DFT results

[optB88-vdW//rev-vdW-DF2] adsorbed Ta(CH3O)2(NH2) on ε-TaN(10-11) (N termination) (remark: the same calculation in rev-vdW-DF2 missed its lab check): formation energy (against Ta(s), CH4(g), H2O(g), NH3(g) and H2(g)) = -2.98 eV
[r2SCAN+rVV10//rev-vdW-DF2] SiH3SiH2 on nickel-terminated δ-Ni2Si(100) (axes b < a < c) with a pre-existing silicon coverage of 13.4 atoms per nm², in-plane cell area 1.05 nm² (remark: the same calculation in rev-vdW-DF2 missed its lab check on clean surfaces; the surface itself rearranges): formation energy (against SiH4(g) and H2(g)) = -1.29 eV
[rev-vdW-DF2] NH2NH on the Ru(0001) surface at a cod precoverage of 1.3 molecules nm⁻², 1.59 nm² cell, cod: 1,5-cyclooctadiene (remark: this method missed its lab check on clean surfaces): formation energy (against NH3(g) and H2(g)) = 0.38 eV
[r²SCAN] zinc on the aluminum site near the interface of a-Al2O3 on a-InGaZnO4, 0.9 Å into the amorphous Al2O3 from interface 1, at a site bonded to 4 O, Fermi level at the VBM of amorphous InGaZnO4, against hcp Zn and fcc Al (remark: one site in one model; not checked against measurements): formation energy (charge -1) = 6.22 eV
[HISS] Ga vacancy near the interface of coherently strained Al0.5Ga0.5N on GaN(0001), 1.6 Å into the GaN from interface 2, the N face, (000-1), of GaN against Al0.5Ga0.5N, at a site bonded to 4 N, Fermi level at the VBM of GaN, against α-Ga (remark: one site in one model; the defect moves or rebonds away from this site; a hybrid's energy for a metal is a doubtful reference; not checked against measurements): formation energy (charge +4) = 4.51 eV, formation energy (charge +2) = 6.28 eV
[HSE] zinc on the aluminum site near the interface of a-Al2O3 on a-InGa3Zn2O8, 1.5 Å into the amorphous Al2O3 from interface 1, at a site bonded to 4 O, Fermi level at the VBM of amorphous InGa3Zn2O8, against hcp Zn and fcc Al (remark: one site in one model; a hybrid's energy for a metal is a doubtful reference; not checked against measurements): formation energy (charge 0) = 5.77 eV, formation energy (charge -1) = 6.50 eV
[optB88-vdW//rev-vdW-DF2] Zr(CH3CH(CH2)CH3)Cl3 adsorbed on Al-terminated D023-ZrAl3(110) (remark: the same calculation in rev-vdW-DF2 missed its lab check): formation energy (against Zr(s), CH4(g), HCl(g) and H2(g)) = -4.28 eV
[HISS] interstitial O near the interface of amorphous HfO2 on amorphous InGa3Zn2O8, 3.1 Å into the amorphous HfO2 from interface 1, bonded to 1 Hf + 2 O at charge +2, bonded to 4 Hf at charge -2, Fermi level at the VBM of amorphous InGa3Zn2O8, against O2 molecules (remark: one site in one model; the defect moves or rebonds away from this site; not checked against measurements): formation energy (charge +1) = -1.57 eV, formation energy (charge 0) = 0.73 eV
[optB88-vdW//rev-vdW-DF2] NH2 adsorbed on Rh(211) precovered with 2.8 CH2CHCH2 per nm², 1.07 nm² cell (remark: the same calculation in rev-vdW-DF2 missed its lab check on clean surfaces): formation energy (against NH3(g) and H2(g)) = -0.54 eV, change in adsorption energy from the clean surface (positive if weaker) = 0.46 eV
[r2SCAN+rVV10//rev-vdW-DF2] NH2NH adsorbed on the (111) surface of Ir precovered with 2.5 Me-amd per nm², 1.61 nm² cell, Me-amd: N,N'-dimethylacetamidinate (remark: the same calculation in rev-vdW-DF2 missed its lab check on clean surfaces): formation energy (against NH3(g) and H2(g)) = 0.87 eV
[rev-vdW-DF2] Al(CH3CH(CH2)CH3)2 adsorbed on Al-terminated Ni2Al3(10-11) (remark: this method missed its lab check): formation energy (against Al(s), CH4(g) and H2(g)) = 3.91 eV
[rev-vdW-DF2] CH2NN/Pt(111) (remark: this method missed its lab check): formation energy (against CH4(g), NH3(g) and H2(g)) = 2.97 eV
[r²SCAN] interstitial O near the interface of HfO2 on Si(001), 0.6 Å into the Si from interface 1, the upper (001) face of Si against HfO2, bonded to 2 Si at charge 0, bonded to 1 Hf + 1 Si at charge -2, Fermi level at the VBM of Si, against O2 molecules (remark: one site in one model; its depth differs with its charge; not checked against measurements): formation energy (charge -2) = -0.67 eV
[r²SCAN] interstitial H near the SiO2/Si0.5Ge0.5(001) interface, with Si0.5Ge0.5 strained to match Si, 4.0 Å into the Si0.5Ge0.5 from interface 2, bonded to 2 Si at charge +1, bonded to 1 Si at charge -1, Fermi level at the VBM of Si0.5Ge0.5, against H2 molecules (remark: one site in one model; not checked against measurements): formation energy (charge 0) = 1.56 eV, formation energy (charge -1) = 1.55 eV
[HSE] fluorine interstitial (F_i) in amorphous In2O3, at a site where it rests at charge -1 as a fluoride ion, with F bonded to In at 2.20 Å, In at 2.27 Å, In at 2.45 Å, In at 2.48 Å, Fermi level at the conduction band minimum, against ½F2 (remark: a learned potential made the glass; not checked against measurements; one site in one model): formation energy (charge -1) = -2.37 eV
[r2SCAN+rVV10] near-interface oxygen vacancy in the a-Al2O3/SnO(001) stack, site with bonds to 3 Al in the amorphous Al2O3 layer, 2.6 Å from interface 2, EF at the top of the SnO valence band, with respect to O2 molecules (remark: one site in one model; not checked against measurements): formation energy (charge +1) = 6.73 eV, formation energy (charge 0) = 6.37 eV
[optB88-vdW//rev-vdW-DF2] SiH adsorbed on Si-terminated Mo3Si(110) precovered with 5.9 O per nm², 1.35 nm² cell (remark: the same calculation in rev-vdW-DF2 missed its lab check on clean surfaces): formation energy (against SiH4(g) and H2(g)) = -0.38 eV
[optB88-vdW//rev-vdW-DF2] Co(cyclo[C(CHCH3)CHCHCHCH]) adsorbed on Co/Si-terminated CoSi2(110) (remark: the same calculation in rev-vdW-DF2 missed its lab check; the surface itself rearranges): formation energy (against Co(s), CH4(g) and H2(g)) = 5.43 eV
[HSE] V_Si near the interface of SiO2 on strain-relaxed Si0.25Ge0.75(001), 8.0 Å into Si0.25Ge0.75 from interface 1, site bonded to 3 Ge + 1 Si, EF at the Si0.25Ge0.75 VBM, against Si (remark: one site in one model; includes a wider rearrangement of the stack; the carrier is trapped on other atoms nearby; not converged with the cell's size; not checked against measurements): formation energy (charge +1) = 3.41 eV
[RPBE//rev-vdW-DF2] Al(CH3)2(ads) on (Al,Sc)-terminated Al3Sc(111) (Sc precoverage = 10.3 atoms/nm²), in-plane cell area 1.16 nm² (remark: the same calculation in rev-vdW-DF2 missed its lab check on clean surfaces): formation energy (against Al(s), CH4(g) and H2(g)) = 0.22 eV, change in adsorption energy from the clean surface (positive if weaker) = -0.70 eV
[optB88-vdW//rev-vdW-DF2] SiHI2 adsorbed on Ru/Si-terminated CsCl-type RuSi(110) precovered with 6.2 CO per nm², in-plane cell area 0.97 nm² (remark: the same calculation in rev-vdW-DF2 missed its lab check on clean surfaces): formation energy (against HI(g), SiH4(g) and H2(g)) = -2.70 eV, change in adsorption energy from the clean surface (positive if weaker) = 0.74 eV
[RPBE//rev-vdW-DF2] AlH2 adsorbed on Al/Cu-terminated θ-CuAl2(101) (remark: the same calculation in rev-vdW-DF2 missed its lab check): formation energy (against Al(s) and H2(g)) = 0.17 eV
[DD-PBE0] interstitial O in amorphous In-Ga-Zn-O with an In:Ga:Zn atomic ratio of 2:3:1, site whose q = 0 relaxed structure is a peroxide, cation distances 2.09 Å (Ga), 2.26 Å (In) and 2.42 Å (In) for one O, 2.18 and 2.28 Å (both In) for the other, n-type limit with EF at the CBM, ½O2 reservoir (remark: a learned potential made the glass; not checked against measurements, and a related check on crystals missed; one site in one model; includes a lasting rearrangement of the glass): formation energy (charge -2) = -2.44 eV
[HISS] interstitial H near the interface of nitrided SiO2 on the polar faces of 4H-SiC, 0.3 Å into the amorphous SiO2 from interface 2, the C face, (000-1), of 4H-SiC against nitrided SiO2, bonded to 1 N at charge +1, bonded to 1 C at charge -1, Fermi level at the VBM of 4H-SiC, against H2 molecules (remark: one site in one model; includes a wider rearrangement of the stack; its rebonding leaves an atom further out short of a bond; not checked against measurements): formation energy (charge 0) = -0.03 eV, formation energy (charge -1) = 1.89 eV
[HSE] an O vacancy near the interface of amorphous Al2O3 on ZnO(11-20), 5.3 Å into the amorphous Al2O3 from interface 1, at a site bonded to 3 Al, Fermi level at the VBM of ZnO, against O2 molecules (remark: one site in one model; not checked against measurements): formation energy (charge 0) = 6.14 eV
[HSE] vacant In site close to the coherent, pseudomorphic In0.5Ga0.5As/InP(001) interface, 8.1 Å into the In0.5Ga0.5As from interface 1, at a site bonded to 4 As, Fermi level at the VBM of In0.5Ga0.5As, against tetragonal In (remark: one site in one model; the defect moves or rebonds away from this site; not converged with the cell's size; a hybrid's energy for a metal is a doubtful reference; not checked against measurements): formation energy (charge +1) = 2.85 eV
[rev-vdW-DF2] CCHCHCHCC on Si-terminated tetragonal WSi2(112) with 14.5 preadsorbed Si atoms/nm², in-plane cell area 1.24 nm² (remark: this method missed its lab check on clean surfaces; the surface itself rearranges; the layer rearranges into a higher form than its reference, and a lower one may exist; the search may have missed a lower arrangement of the layer): formation energy (against CH4(g) and H2(g)) = 7.69 eV
[r²SCAN] interstitial O near the Si(111)/SiO2 interface, 2.9 Å into the amorphous SiO2 from interface 1, bonded to 1 O + 1 Si at charge 0, bonded to 2 Si at charge -2, Fermi level at the VBM of Si, against O2 molecules (remark: one site in one model; not checked against measurements): formation energy (charge 0) = 1.51 eV, formation energy (charge -1) = 1.59 eV
[r²SCAN] interstitial O atom in the vicinity of the a-HfO2/a-SiO2 interface, 3.4 Å inside a-HfO2 from interface 2, coordinated by 2 O (q = +2) or 4 Hf (q = -2), EF = EV of a-HfO2, O2 molecule reference (remark: one site in one model; includes a wider rearrangement of the stack; the defect moves or rebonds away from this site; not checked against measurements): formation energy (charge -2) = 3.34 eV
[DD-PBE0] interstitial Cl in amorphous In-Ga-Zn-O with an In:Ga:Zn atomic ratio of 5:1:3, site where the -1 charge state is a chloride anion, Cl coordinated to three In atoms at 2.75, 2.77 and 2.81 Å, EF at the conduction band edge, with respect to 1/2 Cl2 (remark: a learned potential made the glass; not checked against measurements; one site in one model; includes a lasting rearrangement of the glass): formation energy (charge -1) = -1.72 eV
[RPBE//rev-vdW-DF2] Ru(PF3)2 adsorbed on Al/Ru-terminated RuAl(110) (remark: the same calculation in rev-vdW-DF2 missed its lab check; a pose with a barely broken bond is lower; some starts fell apart, so it may be short-lived): formation energy (against Ru(s), HF(g), PH3(g) and H2(g)) = -2.93 eV
[DD-PBE0] interstitial O in amorphous In-Ga-Zn-O with an In:Ga:Zn atomic ratio of 1:2:1, at a site where it rests at charge 0 as a peroxide ion, with O bonded to In at 2.11 Å, Zn at 2.11 Å, and O bonded to Ga at 1.85 Å, In at 2.32 Å, Fermi level at the conduction band minimum, against ½O2 (remark: a learned potential made the glass; not checked against measurements, and a related check on crystals missed; a single hole may be bound too weakly; one site in one model): formation energy (charge -1) = -0.45 eV